First-principles data

crystal  symmetry  case  theory  result
Sc6SiSe5  -  (010) film, about 12 Å thick ({110} on the underlying cubic axes), with Al for the outermost Sc  GGA-PBEsol  electronic DOS in a window of about ±0.2 eV centered on the Fermi energy 0.334 states/eV per atom
CoAgAl  I4mm, #107  -  r²SCAN  electronic DOS in a window of about ±0.2 eV centered on the Fermi energy 0.447 states/eV per atom; avg. Fermi velocity v_F 4.683 10⁵ m/s
La3Bi2Se  P-3m1, #164  (10-10) surface, 7.8 Å film  r²SCAN  electronic DOS in a window of about ±0.2 eV centered on the Fermi energy 0.687 states/eV per atom
IrSn2  Fm-3m, #225  (311) surface, 9.6 Å film  r²SCAN  electronic DOS in a window of about ±0.2 eV centered on the Fermi energy 0.557 states/eV per atom
HfTi2Al4  I4/mmm, #139  (101) surface, 8.3 Å film  SOGGA  electronic DOS in a window of about ±0.2 eV centered on the Fermi energy 0.834 states/eV per atom
Sc2TiZn3  P4/mmm, #123  (110) surface, 6.9 Å film  HSE  electronic DOS in a window of about ±0.2 eV centered on the Fermi energy 0.735 states/eV per atom
Nb2PdSi2  P4/mbm, #127  (100) surface, 19.1 Å film  HSE  electronic DOS in a window of about ±0.2 eV centered on the Fermi energy 0.524 states/eV per atom
LaY2In  I-4m2  (100) surface, 9.5 Å film  r²SCAN  electronic DOS in a window of about ±0.2 eV centered on the Fermi energy 1.331 states/eV per atom